Computed values

With r²SCAN ΔSCF on r²SCAN+rVV10 geometries, we obtain for a Mo atom (in C4MoO4; bonded to 4 C and O, and to 4 Rh of the surface) of reacted Mo(CO)6 (split into C4MoO4 (on Rh) and 2 × CO (on Rh)) on bare Rh(111) slab (at a coverage of 1.01/nm²) (remark: not checked against measurements; other products may be lower; less sure for a transition metal in a compound) a core-level Mo 3d5/2 binding-energy shift (relative to Mo bonded to 6 C in gaseous hexacarbonylmolybdenum, after adding the adsorbate-free surface's work function) of -2.23 eV, an initial-state part of the Mo 3d5/2 shift (relative to Mo bonded to 6 C in gaseous hexacarbonylmolybdenum, after adding the adsorbate-free surface's work function) of 0.59 eV and a final-state (screening) part of the Mo 3d5/2 shift (relative to Mo bonded to 6 C in gaseous hexacarbonylmolybdenum, after adding the adsorbate-free surface's work function) of -2.82 eV. With ωB97M-V//ωB97X-D3(BJ), we obtain for electron-attachment-induced CF3 loss from gas-phase B(CF3)3 giving B(CF3)2⁻ (remark: not checked against measurements; a ground state's spin is unsure) a thermochemical threshold energy at 0 K of 2.34 eV. Calculations on indium-doped SiGe (F-43m) with a dopant concentration of 7.3×10²⁰ atoms/cm³ (3.12% of the germanium replaced) (chemically ordered alloy, periodic neutral impurities, r2SCAN lattice of the undoped host, spin-orbit coupling neglected) with TASK on r²SCAN geometries (remark: the same calculation in HSE06 missed its lab check) yield a calculated change in the band gap on doping (between the host-like band edges) of -0.118 eV. Calculations on the 13 non-hydroxyl O atoms (those within 4 Å of the defect) at interstitial H (charge +1; as a hydroxyl; nearest metals Zn at 2.4 Å, Zn at 2.5 Å, Ga at 2.6 Å, Zn at 2.7 Å and In at 2.7 Å) in amorphous indium gallium zinc oxide with an atomic ratio of In:Ga:Zn = 1:3:2 with r2SCAN meta-GGA (remark: not checked against measurements; a learned potential made the glass; without the cell's charged background, about 0.2 eV higher per unit of positive charge) yield a mean initial-state O 1s binding-energy shift (relative to the same atoms without the defect) of 0.16 eV. Calculations on 3-hexyne adsorbed on Ru(0001), with a full layer of H in fcc hollows (non-dissociative adsorption, θ = 0.99 nm⁻²) with vdW-DF2 (remark: at best metastable, as a reacted form is lower in r2SCAN+rVV10; a bond of the surface opens) yield a shortest bond from adsorbate C to surface Ru of 2.18 Å. Calculations on Zr2PdSb3 [#115] (after r2SCAN structural relaxation) with HSE06 + Boltzmann transport with a constant mean free path (remark: not checked against measurements) yield a transverse orbital magnetoresistance Δρ/ρ (averaged over three axes, with field times mean free path at 100 T nm) of 3.3 %, a transverse orbital magnetoresistance Δρ/ρ (averaged over three axes, with field times mean free path at 1000 T nm) of 86 %, a longitudinal orbital magnetoresistance Δρ/ρ (averaged over three axes, with field times mean free path at 100 T nm) of 1.5 % and a longitudinal orbital magnetoresistance Δρ/ρ (averaged over three axes, with field times mean free path at 1000 T nm) of 13 %. Calculations on the gas-phase dissociative ionization e⁻ + Cu(dmap) → Cu⁺ + dmap + 2 e⁻ (dmap: 1-dimethylamino-2-propoxo) with B2GP-PLYP-D3(BJ)//ωB97X-D3(BJ) (remark: not checked against measurements) yield a thermochemical threshold energy at 0 K of 11.09 eV. Calculations on the reaction N-H* + hexyne → N-(hexyne·H)* (hexyne = 3-hexyne) on β-Si3N4(0001) with mixed OH/NH termination (6.0 and 6.0 groups per nm², respectively) (surface cell area 1.50 nm², p = 10 Pa) with transition-state theory on rev-vdW-DF2//r²SCAN+rVV10 (remark: this method missed its lab check on sticking probabilities; a higher saddle may lie on the way; an unconfirmed saddle; the slab has a lower form; with estimated vibrations) yield a log10 of the rate constant of the reaction from the adsorbed state in s⁻¹ (250 °C) of -21.7. With HSE06 hybrid DFT, we obtain for polar orthorhombic (Pca21) ZrO2 with Ba on 3.12% of the cation sites and Ta on 6.25% of the cation sites (stress-free, one quasi-random Zr29Ta2BaO64 cell) (remark: not checked against measurements) a lattice constant a of 5.288 Å, a lattice constant b of 5.074 Å and a lattice constant c of 5.103 Å. With ωB97X-D3(BJ), we obtain for the transition state of the gas-phase ligand exchange Si(CH3)3(N(CH3)2) + Si2H6 → SiH(CH3)3 + CH3N(CH3)SiH2SiH3 (singlet PES) a Si-N distance (breaking bond) of 2.05 Å, a Si-N Mayer bond order (breaking bond) of 0.55, a Si-H distance (breaking bond) of 1.87 Å, a Si-H Mayer bond order (breaking bond) of 0.26, a Si-H distance (forming bond) of 1.65 Å and a Si-H Mayer bond order (forming bond) of 0.59. Calculations on an O atom (bonded to 3 Ga; 3.60 Å from the defect) at an O vacancy (charge +2; the missing O was bonded to 3 Ga; nearest metals Ga at 2.4 Å, Ga at 2.4 Å, Ga at 3.0 Å, Ga at 3.2 Å and Ga at 3.5 Å) in amorphous Ga2O3 (a-Ga2O3) with LAK on r²SCAN geometries (remark: such values missed their lab check; a learned potential made the glass; includes a lasting rearrangement of the glass) yield a quadrupole coupling C_Q of ¹⁷O of 5.60 MHz. With B2GP-PLYP-D3(BJ)//ωB97X-D3(BJ), we obtain for the gas-phase dissociation Al(CH2SiMe3)Cl2 → AlCl2 + CH2SiMe3 (remark: not checked against measurements) a bond dissociation energy at 0 K of 3.62 eV. Calculations on the gas-phase abstraction WOCl4 + H → WOCl3 + HCl with transition-state theory with Eckart tunneling on PBE0-D3(BJ)//ωB97X-D3(BJ) (remark: not checked against measurements; strong spin-orbit coupling is left out) yield a log10 of the rate constant in cm³ molecule⁻¹ s⁻¹ (100 °C, high-pressure limit) of -10.0, a log10 of the rate constant in cm³ molecule⁻¹ s⁻¹ (200 °C, high-pressure limit) of -10.0, a log10 of the rate constant in cm³ molecule⁻¹ s⁻¹ (300 °C, high-pressure limit) of -9.9 and a log10 of the rate constant in cm³ molecule⁻¹ s⁻¹ (400 °C, high-pressure limit) of -9.9. With r2SCAN meta-GGA, we obtain for P-doped Ge (Fd-3m, 6.8×10²⁰ cm⁻³, 1.56 at.% substitutional P) (neutral dopants arranged periodically, fixed undoped r2SCAN cell, without spin-orbit interaction, Ec evaluated at L) (remark: not checked against measurements) a dopant scattering potential for electrons (rms matrix element times cell volume, between states 0.96 Å⁻¹ apart and 0.02 eV from the band edge) of 100 eV Å³. With B2GP-PLYP-D3(BJ)//ωB97X-D3(BJ), we obtain for the gas-phase dissociative ionization e⁻ + Hf(iPr)Cl3 → Hf(iPr)Cl2 + Cl⁺ + 2 e⁻ (remark: not checked against measurements) a thermochemical threshold energy at 0 K of 18.42 eV. With ωB97M-V//ωB97X-D3(BJ), we obtain for gaseous Si(OH)(OEt) (name: ethoxo(hydroxo)silicon) a ground-state spin multiplicity of 1. Calculations on one impact of a neutral 15 eV Ar atom on rearranged form of amorphous SiO2 with F (incident along the normal, aimed at a point 0.1 Å from the middle of the widest gap between the top atoms, on a line that passes 1.84 Å from F 0.5 Å below the top and 1.56 Å from O 1.2 Å below the top, slab at 0 K, depths below the host's highest atom, negative above it) with r²SCAN molecular dynamics (remark: the total energy wasn't well conserved; one trajectory, not a mean; a learned potential made the glass) yield a kinetic energy of the projectile (at 1.3 fs) of 15.02 eV, a kinetic energy of the projectile (at 8.9 fs) of 14.94 eV, a kinetic energy of the projectile (at 16.6 fs) of 14.23 eV, a kinetic energy of the projectile (at 24.7 fs) of 11.89 eV, a kinetic energy of the projectile (at 33.7 fs) of 9.55 eV and a kinetic energy of the projectile (at 43.4 fs) of 9.52 eV. With HSE06 hybrid DFT, we obtain for Se-doped wurtzite Zn0.67Mg0.33O (2.08% anion substitution) (no applied stress, one SQS realization with cell contents Zn32Mg16O47Se) (remark: not checked against measurements) a lattice constant a of 3.271 Å and a lattice constant c of 5.205 Å. Calculations on an O atom (bonded to 2 Ga and 1 Zn at 1.81 to 2.01 Å) in low-density amorphous InGaZnO4 (5.24 g/cm³) (non-defective cell, melt-quench realization 8) with r²SCAN with semicore states (remark: such values missed their lab check; a learned potential made the glass) yield a quadrupole coupling C_Q of ¹⁷O of 4.91 MHz. Calculations on the second transition state in the aqueous oxidation of the Si-Si bond of SiH(SiH3)F-SiH3 (a cluster model of silicon) by peracetic acid (3 further explicit waters, etchant at 1 mol/L, multistep oxidation; at this point: Si-O forms, Si-Si breaks, O-O breaks and 2 H transfers) with B3LYP-D4/C-PCM yield a Si-Si distance (bond to the leaving group) of 2.442 Å and a magnitude of the imaginary frequency of 495 cm-1. With ωB97M-V//ωB97X-D3(BJ), we obtain for the formation of the NbO⁺/NH2⁻ ion pair in electron collisions with free NbO(NH2) molecules (remark: not checked against measurements) a thermochemical threshold energy at 0 K of 9.97 eV. With r2SCAN meta-GGA, we obtain for an added Cl atom (bonded to 3 Ti at 2.43 to 2.56 Å and 3 Zr at 2.52 to 3.10 Å; 1.6 Å into the orthorhombic Hf0.5Zr0.5O2 from the electrode's outer plane that the polarization points away from) at Cl on O's site (1.6 Å into the orthorhombic Hf0.5Zr0.5O2 from the electrode's outer plane that the polarization points away from) in a stack of orthorhombic Hf0.5Zr0.5O2 between TiN(111) electrodes with 5.6 more O per nm² (remark: one small model of the interface; the oxide has a head-to-head domain wall) a Bader charge of Cl (ground state) of -0.82 e and a gain of electrons on the atom with a core hole (in the bands within about 1 eV of the Fermi level) of 0.05. Calculations on the aqueous cleavage of the Ge-H bond of Ge(SiH3)(OH)2-H (a cluster model of SiGe) by F⁻ (3 further explicit waters, etchant at 1 mol/L, associative path) with ωB97M-V/C-PCM//B3LYP-D4 (remark: this method missed its lab check; the change with temperature is unreliable; ωB97M-V's barriers for Ge and SiGe are far above those from measured etch rates) yield a log10 of the Eyring rate per bond in s⁻¹ (80 °C, 1 mol/L of etchant) of -7.2. Calculations on Hf_Ta in TaSi2(10-12) (Si-terminated, site depth 0.8 Å) with BEEF-vdW on rescaled rev-vdW-DF2 geometries (remark: the same calculation in rev-vdW-DF2 missed its lab check on pure metals) yield a substitution energy (Hf taken from solid Hf, Ta returned to solid Ta) of -0.19 eV and a segregation energy (from the like site 4.2 Å deep, negative if this site is favored) of -0.26 eV. Calculations on Pd on Au's site in Au [Fm-3m] with RPBE (remark: the same calculation in PBEsol missed its lab check) yield a relaxation volume of -3.0 Å³, a slope of the formation energy with tensile biaxial strain in the (111) plane of 13 meV/% and a slope of the formation energy with tensile strain under uniaxial stress along [100] of 2 meV/%. Calculations on the aqueous Si(OH)F2-OSi(OH)3 + F⁻ reaction (Si–O cleavage, SiO2 cluster model) (3 extra explicit H2O, [etchant] = 1 M, associative pathway) with LC-ωPBE-D3(BJ)/SMD//B3LYP-D4 (remark: this method missed its lab check) yield a Gibbs energy barrier at 25 °C (largest rise from the reactants or any minimum reached first) of 66.6 kJ/mol and a log10 of the Eyring rate per bond in s⁻¹ (25 °C, 1 mol/L of etchant) of 1.1. Calculations on the gas-phase dissociation Ru(OMe) → Ru + OCH3 with CCSD(T)//ωB97X-D3(BJ) (remark: not checked against measurements; an atom's spin-orbit lowering may be too small) yield a bond dissociation energy at 0 K of 2.79 eV. Calculations on gaseous BiI (name: bismuth monoiodide) with CCSD(T)//ωB97X-D3(BJ) (remark: not checked against measurements; probably a little low, as the bonds to iodine come out too short) yield a vertical electron affinity of 1.52 eV. With PBEsol ΔSCF on r²SCAN geometries, we obtain for Sn on In's site next to interstitial O in bixbyite In2O3 [Ia-3] (charge -1, on the In site with 6 O at 2.13 to 2.23 Å, atom: Sn with 7 O at 2.06 to 2.30 Å, part of the defect) (remark: such values missed their lab check, which had only other elements) a core-level Sn 3d binding-energy shift (relative to Sn on In's site at charge +1) of -0.87 eV. With PBEsol + non-self-consistent spin-orbit coupling on rescaled r²SCAN geometries, we obtain for a freestanding (001) thin film (t = 1.18 nm) of NbAs (niobium monoarsenide) [#109] (asymmetric slab of 8 atomic layers, ordered Cl adlayer (8.3 atoms/nm²) on the Nb-terminated top surface, 300 K, transport along the lower-conductivity in-plane <100> direction) (remark: not checked against measurements) a ballistic conductance per width of 3.92 G₀/nm, a ballistic conductance per cross-sectional area of 0.260 ×10¹⁵ S/m², a ratio to the bulk's ballistic conductance per area of 5.59 and a ratio to the bulk's conductivity (at the same constant relaxation time) of 3.75. With r2SCAN meta-GGA, we obtain for CsCl-type RuGa (remark: not checked against measurements) a share of the projected density of states at the Fermi level (Ru s orbitals) of 1 %, a share of the projected density of states at the Fermi level (Ru p orbitals) of 1 %, a share of the projected density of states at the Fermi level (Ru d orbitals) of 89 %, a share of the projected density of states at the Fermi level (Ga s orbitals) of 1 %, a share of the projected density of states at the Fermi level (Ga p orbitals) of 7 % and a share of the projected density of states at the Fermi level (Ga d orbitals) of 1 %. Calculations on a free-standing 0.18 nm thick (010) film of TiSi [Pnma] (1 atomic layer) with r2SCAN meta-GGA (remark: this method missed its lab check on elements' work functions; partly reconstructed from the ideal cut; magnetic here, unlike the bulk, perhaps spuriously; counted from a Fermi level inside its gap) yield a work function of 4.29 eV.